Calculated properties

Task: estimate the DFT (PBEsol) result for Fr4RbBr5 [Immm].
Answer: theoretical band gap 3.83 eV

Task: estimate the DD-RSH-CAM result for MgCaO2 [Pmmn].
Answer: theoretical band gap 7.43 eV

Q: What does DFT (PBEsol) give for the (100) surface plane of Cu5Sn [Cmmm] (5.7 Å film)?
A: The work function is 4.67 eV.

Task: estimate the HISS result for the (110) surface plane of CsClF [I4/mmm] (12.0 Å film).
Answer: electron affinity 1.98 eV

Q: What does MACE-MPA-0 (machine-learned potential) give for MgAl2SnO6 [R3]?
A: The bulk modulus is 178 GPa.

Task: estimate the r2SCAN+rVV10+SOC result for the (010) surface plane of Zr2ZnAl [Amm2] (8.4 Å film).
Answer: work function 3.40 eV

Q: What does DFT (PBEsol) give for Li2IrSi3 [P63/mmc]?
A: The bulk modulus is 121 GPa.

Q: What does DFT (r2SCAN) give for a gold dopant on a silicon site (Au_Si) in β-zirconium monosilicide (1 in 12)?
A: The substitution energy is 0.84 eV.

Q: What does DFT (PBEsol) give for the (110) surface of zinc-blende BePo [F-43m] (6.2 Å film)?
A: The ionization energy is 4.91 eV.

Q: What does LAK give for a neutral strontium self-interstitial (Sr_i) in SrSnS3 [Cmcm] (30-atom cell, from the pure elements) (remark: doubtful: it includes the strain energy of another functional's geometry)?
A: The formation energy is 1.40 eV.

Task: estimate the optPBE-vdW result for the (110) surface plane of IrCoCuAl [F-43m] (6.2 Å film).
Answer: net magnetic moment 0.39 μB/atom

Q: What does hybrid DFT (HSE06) give for Rh substituting for Ti in C54 TiSi2 [Fddd] (12.5% Rh)?
A: The density of states within about 0.4 eV of the Fermi level is 0.304 states/eV per atom.

Task: estimate the r2SCAN+rVV10 result for HfSnTe4 [P3m1].
Answer: density of states within about 0.4 eV of the Fermi level 0.274 states/eV per atom

Task: estimate the DFT (r2SCAN) result for Ba3Nb2S7 [I4/mmm].
Answer: lattice constant a 4.843 Å and lattice constant c 25.53 Å

Task: estimate the DFT (LDA) result for a neutral arsenic vacancy (V_As) (site 2 of 3) in InAl3PAs3 [P3m1] (32-atom cell, from the pure elements) (remark: doubtful: it includes the strain energy of another functional's geometry).
Answer: formation energy 3.94 eV

Q: What does DFT (r2SCAN) give for a neutral oxygen vacancy (V_O) (site 4 of 4) in HfGe3O8 [P2/m] (48-atom cell, from the pure elements)?
A: The formation energy is 5.81 eV.

Q: What does BLYP give for the (001) surface plane of CoNi4 [I4/m] (3.5 Å film) (remark: doubtful: it includes the strain energy of another functional's geometry)?
A: The surface energy is 1.59 J/m2.

Q: What does hybrid DFT (HSE06) give for the (110) surface plane of AgCuAu2Sn2 [Cmme] (8.0 Å film) (remark: doubtful: it includes the strain energy of another functional's geometry)?
A: The surface energy is 0.60 J/m2.

Q: What does hybrid DFT (HSE06) give for CaCuAl [I4/mmm]?
A: The density of states within about 0.2 eV of the Fermi level is 0.279 states/eV per atom.

Q: What does DFT (PBEsol) give for the (110) surface plane of CoPt5Ni4 [P4/mmm] (5.7 Å film)?
A: The net magnetic moment is 0.68 μB/atom.

Q: What does rVV10 give for a 2D sheet of AgP2VS6 [P2/c] (2 layers) (remark: not the ground state)?
A: The mean distance to the nearest neighbour is 2.152 Å, the height between the outermost atoms is 10.29 Å and the mean spacing of the layers is 6.474 Å.

Task: estimate the hybrid DFT (HSE06) result for Cd substituting for Zn (next to 2 Au, 6 Mg and 2 Zn) in Mg3Au2Zn4 [C2/m] (1 in 16) (remark: doubtful: it includes the strain energy of another functional's geometry).
Answer: substitution energy -0.11 eV

Task: estimate the PBEsol+D3 result for a sheet of InSbSe [Pm] (4 layers) (remark: doubtful).
Answer: ionization energy 3.96 eV

Task: estimate the r2SCAN+SOC result for La4Bi3Te [I4/mmm].
Answer: density of states within about 0.4 eV of the Fermi level 0.356 states/eV per atom